otherwise H-covered Si(001)-2×1, band of the symmetric Si-H stretch of SiH3 bonded to Ge (mixed with the antisymmetric Si-H stretch of SiH3 bonded to Si; 2 modes per cell) at the reacting site after the step Si2H6(g) → SiH3* + SiH3* (at neighbouring atoms of two dimers in one row (bare Si and bare Ge)), 2.4 nm² cell | DFT (PBEsol) (remark: not checked against measurements; the product may have lower forms) | IR band intensity per simulation cell (electric field along the surface normal) 22 km/mol
SiO2(101) (α-cristobalite, 4.9 single silanols/nm²), band of the antisymmetric Hf-Cl stretch of Cl bonded to Hf (one mode per cell) at the reacting site before the step O-HfCl3* + NH3 → O-HfCl2(NH2)* + HCl (earlier: HfCl4 binds at O-H and loses Cl as HCl), lateral cell size 1.6 nm² | rev-vdW-DF2 (remark: not checked against measurements; less sure, as it couples to atoms that were held) | IR band intensity per simulation cell (electric field along the surface normal) 3.8 km/mol
β-Si3N4(0001) with 6.0 NH2 and 6.0 NH per nm², band of the antisymmetric N-H stretch of hydrogen-bonded NH2 bonded to Si (one mode per cell) at the reacting site after the step N-H* + HfCp(NMe2)3 → N-Hf(C5H5)(NMe2)2* + HNMe2, 1.5 nm² cell | DFT (PBEsol) (remark: not checked against measurements; the product may have lower forms; rough, from few k-points) | infrared intensity per cell, sum of the two in-plane polarizations 380 km/mol